First-principles data

When CsCaP in P4/nmm is calculated with r2SCAN, the static dielectric constant is 12.
When ordered ZnSe0.5S0.5 in Cm is calculated with r2SCAN, the static dielectric constant is 9.
When Mg3CaSe4 in Cm (at 3 GPa) is calculated with r2SCAN, the static dielectric constant is 10.
We ran PBEsol on RbBiTe2 in R-3m (remark: doubtful) and found that its static dielectric constant is 28.
When BeCd2Mg2Se5 in Imm2 is calculated with r2SCAN, the static dielectric constant is 9.
We ran r2SCAN+D3(BJ) on B6Sb5P in P31m (remark: doubtful) and found that its static dielectric constant is 11.
We ran r2SCAN+D3(BJ)-ATM on Au2AsPO8 in C2 and found that its static dielectric constant is 6.
When TlInK2I6 in R3 is calculated with PBEsol, the static dielectric constant is 11.